RPBE at r2SCAN's lattice gives a pair made of a substitutional Al impurity and an interstitial C atom in diamond cubic Si (Fd-3m) (Cs geometry, charge q = -1) a C–Si separation averaged over 3 neighbours of the defect's carbon atom (64-site supercell, single-k-point sampling) of 1.793 angstrom.